PBEsol ΔSCF on r2SCAN+rVV10 geometries predicts that a surface Zr atom (bonded to 6 O, and to F of the adsorbate; 1.6 Å below the adsorbate-free surface's top heavy atom) beside reacted CF3COOH (split into C2F3O2 (on Zr) and H (on O)) on monoclinic ZrO₂(1̄11) hydroxylated to 4.5 bridged OH groups/nm² (at a coverage of 0.75/nm²) (remark: its lab check passed, but had no case like this; its calibration, in a metal, may not carry over; other products may be lower; less sure for a transition metal in a compound) has a core-level Zr 3d5/2 binding energy (from the vacuum level of the adsorbate-free surface, calibrated to one measured line) of 185.56 eV.
PBEsol ΔSCF on r2SCAN+rVV10 geometries gives a Zr atom (in Cl3Zr; bonded to 3 Cl, and to O of the surface) of reacted ZrCl4 (split into Cl3Zr (on O) and Cl (on Si)) on dried amorphous SiO₂ surface with strained, exposed Si and a free OH density of 1.4 nm⁻² (at a coverage of 0.69/nm²) (remark: its lab check passed, but had no case like this; one small patch, and a learned potential made the glass; the surface is metastable, as it has a lower form; its calibration, in a metal, may not carry over; other products may be lower; less sure for a transition metal in a compound) a core-level Zr 3d5/2 binding energy (from the vacuum level of the adsorbate-free surface, calibrated to one measured line) of 188.10 eV.
PBEsol ΔSCF on r2SCAN+rVV10 geometries gives a Zr atom (bonded to 4 Cl, and to 3 O of the surface) of intact adsorbed ZrCl4 on a-Al₂O₃ with OH coverage of 7.2 nm⁻² (at a coverage of 0.90/nm²) (remark: its lab check passed, but had no case like this; one small patch, and a learned potential made the glass; the surface is metastable, as it has a lower form; its calibration, in a metal, may not carry over; a bond of the surface opens; less sure for a transition metal in a compound) a core-level Zr 3d5/2 binding energy (from the vacuum level of the adsorbate-free surface, calibrated to one measured line) of 186.99 eV.